Relaxed structures from a DFT study of NO adsorbed on Mo(110) precovered with 3.6 PF3 per nm²

They can include metastable forms and reference structures, such as a clean host or a free molecule. Learned potentials proposed many of the starting structures, and made any amorphous part.

A slab (F12Mo64NOP4), relaxed in rev-vdW-DF2 with the first 32 atoms held:
82
Lattice="10.9074 0 0 -3.6358 10.2836 0 0 0 22.5" pbc="T T F"
Mo 0 0 6
Mo 2.727 0 6
Mo 5.454 0 6
Mo 8.181 0 6
Mo -0.909 2.571 6
Mo 1.818 2.571 6
Mo 4.545 2.571 6
Mo 7.272 2.571 6
Mo -1.818 5.142 6
Mo 0.909 5.142 6
Mo 3.636 5.142 6
Mo 6.363 5.142 6
Mo -2.727 7.713 6
Mo 0 7.713 6
Mo 2.727 7.713 6
Mo 5.454 7.713 6
Mo 0.909 1.285 8.226
Mo 3.636 1.285 8.226
Mo 6.363 1.285 8.226
Mo 9.089 1.285 8.226
Mo 0 3.856 8.226
Mo 2.727 3.856 8.226
Mo 5.454 3.856 8.226
Mo 8.181 3.856 8.226
Mo -0.909 6.427 8.226
Mo 1.818 6.427 8.226
Mo 4.545 6.427 8.226
Mo 7.272 6.427 8.226
Mo -1.818 8.998 8.226
Mo 0.909 8.998 8.226
Mo 3.636 8.998 8.226
Mo 6.363 8.998 8.226
Mo 5.459 0.013 10.44
Mo 7.228 2.542 10.421
Mo 1.827 2.598 10.447
Mo 0.007 7.72 10.416
Mo -3.632 10.28 10.411
Mo 2.719 0.005 10.487
Mo 4.528 2.554 10.453
Mo 9.986 2.57 10.489
Mo -1.818 5.145 10.461
Mo 0.904 5.146 10.488
Mo 3.641 5.141 10.484
Mo 6.378 5.157 10.455
Mo -2.718 7.717 10.492
Mo 2.728 7.709 10.484
Mo 5.459 7.687 10.459
Mo 4.552 10.271 10.481
Mo 3.606 1.299 12.614
Mo 6.347 1.256 12.612
Mo 9.066 1.282 12.595
Mo 2.703 3.839 12.629
Mo 8.142 3.781 12.613
Mo 5.426 3.852 12.647
Mo 1.812 6.415 12.624
Mo -0.89 6.454 12.625
Mo -1.813 9.034 12.62
Mo 0.887 8.992 12.633
Mo 3.646 8.997 12.592
Mo 0.878 1.302 12.659
Mo 0.042 3.881 12.695
Mo 4.589 6.425 12.673
Mo 7.281 6.446 12.691
Mo 6.358 8.931 12.695
N -1.531 4.705 13.859
O -2.037 6.014 14.27
P 5.687 3.187 14.875
P 5.781 8.23 14.852
P 1.075 8.394 14.894
P 0.606 1.431 14.999
F 4.752 6.93 15.059
F 6.335 1.705 15.15
F 1.646 6.893 15.205
F 10.047 1.572 15.617
F 1.271 2.609 15.83
F 4.449 2.967 15.843
F -0.183 8.271 15.847
F 1.079 0.244 15.941
F 6.607 3.954 15.908
F 6.844 7.688 15.901
F 2.023 9.139 15.917
F 4.993 9.148 15.885

A slab (F12Mo64NOP4), relaxed in rev-vdW-DF2 with the first 32 atoms held:
82
Lattice="10.9074 0 0 -3.6358 10.2836 0 0 0 22.5" pbc="T T F"
Mo 0 0 6
Mo 2.727 0 6
Mo 5.454 0 6
Mo 8.181 0 6
Mo -0.909 2.571 6
Mo 1.818 2.571 6
Mo 4.545 2.571 6
Mo 7.272 2.571 6
Mo -1.818 5.142 6
Mo 0.909 5.142 6
Mo 3.636 5.142 6
Mo 6.363 5.142 6
Mo -2.727 7.713 6
Mo 0 7.713 6
Mo 2.727 7.713 6
Mo 5.454 7.713 6
Mo 0.909 1.285 8.226
Mo 3.636 1.285 8.226
Mo 6.363 1.285 8.226
Mo 9.089 1.285 8.226
Mo 0 3.856 8.226
Mo 2.727 3.856 8.226
Mo 5.454 3.856 8.226
Mo 8.181 3.856 8.226
Mo -0.909 6.427 8.226
Mo 1.818 6.427 8.226
Mo 4.545 6.427 8.226
Mo 7.272 6.427 8.226
Mo -1.818 8.998 8.226
Mo 0.909 8.998 8.226
Mo 3.636 8.998 8.226
Mo 6.363 8.998 8.226
Mo -0.002 0.009 10.412
Mo 7.248 2.545 10.383
Mo 0.026 7.726 10.444
Mo 5.449 7.681 10.446
Mo 2.717 0.009 10.483
Mo 1.817 2.595 10.464
Mo 4.534 2.569 10.476
Mo 9.986 2.567 10.491
Mo -1.817 5.147 10.466
Mo 0.896 5.125 10.451
Mo 3.631 5.147 10.481
Mo 6.371 5.133 10.487
Mo -2.717 7.714 10.494
Mo 2.745 7.726 10.456
Mo 1.804 10.263 10.452
Mo 4.547 10.276 10.486
Mo 3.637 1.291 12.615
Mo 6.349 1.3 12.64
Mo 9.088 1.283 12.613
Mo 8.124 3.777 12.617
Mo 5.454 3.868 12.607
Mo 1.835 6.445 12.634
Mo 4.596 6.429 12.634
Mo -0.874 6.466 12.636
Mo -1.787 9.043 12.596
Mo 0.899 9.023 12.617
Mo 3.673 8.978 12.604
Mo 0.92 1.374 12.693
Mo 0.008 3.893 12.685
Mo 2.722 3.86 12.666
Mo 7.262 6.443 12.693
Mo 6.4 9.003 12.653
N -1.57 4.736 13.852
O -2.061 6.057 14.258
P 1.463 2.111 14.851
P 1.616 7.035 14.891
P 6.539 1.193 14.995
P 6.822 8.915 14.969
F 2.502 3.4 15.058
F 0.961 8.492 15.225
F -2.57 8.753 15.469
F 3.368 10.12 15.691
F 7.544 2.151 15.763
F 2.871 7.208 15.843
F 2.22 1.2 15.91
F 5.278 1.448 15.92
F 0.385 2.684 15.867
F 0.718 6.216 15.901
F 6.209 7.757 15.863
F 6.45 10.116 15.936

A slab (F12Mo64NOP4), relaxed in rev-vdW-DF2 with the first 32 atoms held:
82
Lattice="10.9074 0 0 -3.6358 10.2836 0 0 0 22.5" pbc="T T F"
Mo 0 0 6
Mo 2.727 0 6
Mo 5.454 0 6
Mo 8.181 0 6
Mo -0.909 2.571 6
Mo 1.818 2.571 6
Mo 4.545 2.571 6
Mo 7.272 2.571 6
Mo -1.818 5.142 6
Mo 0.909 5.142 6
Mo 3.636 5.142 6
Mo 6.363 5.142 6
Mo -2.727 7.713 6
Mo 0 7.713 6
Mo 2.727 7.713 6
Mo 5.454 7.713 6
Mo 0.909 1.285 8.226
Mo 3.636 1.285 8.226
Mo 6.363 1.285 8.226
Mo 9.089 1.285 8.226
Mo 0 3.856 8.226
Mo 2.727 3.856 8.226
Mo 5.454 3.856 8.226
Mo 8.181 3.856 8.226
Mo -0.909 6.427 8.226
Mo 1.818 6.427 8.226
Mo 4.545 6.427 8.226
Mo 7.272 6.427 8.226
Mo -1.818 8.998 8.226
Mo 0.909 8.998 8.226
Mo 3.636 8.998 8.226
Mo 6.363 8.998 8.226
Mo 7.234 2.543 10.424
Mo 4.526 2.553 10.447
Mo 0.893 5.125 10.449
Mo 0.026 7.724 10.442
Mo 2.738 7.709 10.412
Mo 7.248 10.272 10.447
Mo 2.716 0.011 10.479
Mo 8.186 0.01 10.453
Mo 1.819 2.592 10.466
Mo 9.988 2.575 10.493
Mo -1.809 5.143 10.47
Mo 3.64 5.146 10.489
Mo 6.383 5.151 10.457
Mo -2.707 7.705 10.485
Mo 5.457 7.701 10.483
Mo 1.814 10.275 10.482
Mo 3.652 1.293 12.637
Mo 6.345 1.281 12.6
Mo 9.067 1.277 12.646
Mo 8.133 3.799 12.625
Mo 2.709 3.882 12.61
Mo 4.595 6.431 12.64
Mo -0.862 6.456 12.646
Mo 1.823 6.46 12.643
Mo -1.8 9.023 12.59
Mo 0.891 9.005 12.602
Mo 6.408 8.966 12.596
Mo 0.879 1.331 12.652
Mo 5.452 3.85 12.658
Mo 0.027 3.891 12.715
Mo 7.279 6.466 12.692
Mo 3.674 9.05 12.67
N -1.555 4.709 13.887
O -2.049 6.054 14.26
P 4.327 9.73 14.808
P 1.614 1.131 14.859
F 8.694 0.934 15.019
P 5.444 3.871 15.027
P 1.781 6.642 15.004
F 3.239 1.18 15.127
F 1.028 7.867 15.688
F 5.451 8.967 15.653
F -2.264 10.116 15.741
F 6.08 2.659 15.831
F 4.063 3.904 15.815
F 6.155 5.037 15.826
F 3.122 6.766 15.847
F 1.112 5.497 15.867
F 1.263 2.19 15.98
F 3.324 9.932 16.02

A slab (F12Mo64NOP4), relaxed in rev-vdW-DF2 with the first 32 atoms held:
82
Lattice="10.9074 0 0 -3.6358 10.2836 0 0 0 22.5" pbc="T T F"
Mo 0 0 6
Mo 2.727 0 6
Mo 5.454 0 6
Mo 8.181 0 6
Mo -0.909 2.571 6
Mo 1.818 2.571 6
Mo 4.545 2.571 6
Mo 7.272 2.571 6
Mo -1.818 5.142 6
Mo 0.909 5.142 6
Mo 3.636 5.142 6
Mo 6.363 5.142 6
Mo -2.727 7.713 6
Mo 0 7.713 6
Mo 2.727 7.713 6
Mo 5.454 7.713 6
Mo 0.909 1.285 8.226
Mo 3.636 1.285 8.226
Mo 6.363 1.285 8.226
Mo 9.089 1.285 8.226
Mo 0 3.856 8.226
Mo 2.727 3.856 8.226
Mo 5.454 3.856 8.226
Mo 8.181 3.856 8.226
Mo -0.909 6.427 8.226
Mo 1.818 6.427 8.226
Mo 4.545 6.427 8.226
Mo 7.272 6.427 8.226
Mo -1.818 8.998 8.226
Mo 0.909 8.998 8.226
Mo 3.636 8.998 8.226
Mo 6.363 8.998 8.226
Mo 4.507 2.543 10.424
Mo 1.799 2.553 10.447
Mo 9.074 5.125 10.449
Mo -2.7 7.724 10.441
Mo 0.011 7.709 10.412
Mo 4.521 10.272 10.448
Mo 5.459 0.01 10.453
Mo 10.896 0.01 10.479
Mo -0.907 2.592 10.466
Mo 7.261 2.575 10.493
Mo 0.913 5.146 10.489
Mo 6.371 5.143 10.469
Mo 3.656 5.152 10.457
Mo 2.73 7.701 10.483
Mo 5.474 7.705 10.485
Mo -0.913 10.275 10.482
Mo 0.925 1.294 12.637
Mo 3.617 1.282 12.6
Mo 6.34 1.277 12.646
Mo 5.405 3.8 12.625
Mo -0.018 3.882 12.61
Mo 1.867 6.432 12.64
Mo -0.903 6.461 12.642
Mo 7.319 6.457 12.645
Mo -1.835 9.005 12.603
Mo 3.682 8.967 12.597
Mo 6.381 9.024 12.59
Mo 9.06 1.331 12.652
Mo 2.725 3.85 12.658
Mo 8.207 3.891 12.714
Mo 4.553 6.465 12.691
Mo 0.947 9.051 12.67
N 6.627 4.709 13.887
O 6.133 6.055 14.26
P 1.609 9.729 14.805
P 9.792 1.147 14.862
F 5.97 0.937 15.016
P 2.715 3.876 15.027
P -0.947 6.651 15.002
F 0.51 1.18 15.129
F 2.745 8.971 15.64
F -1.693 7.884 15.681
F 3.355 2.669 15.836
F 1.332 3.907 15.812
F 3.42 5.047 15.824
F 0.395 6.771 15.846
F 5.897 10.148 15.76
F -1.624 5.515 15.869
F 9.454 2.226 15.968
F 0.615 9.923 16.024
